Computed values

Cu3Au-type InPt3 (111), slab: large | r²SCAN | r²SCAN ΔE_ads(H): -0.66 eV | r²SCAN ΔE_ads(S): -1.48 eV | E_ads(H) − E_ads(S) (r2SCAN): 0.82 eV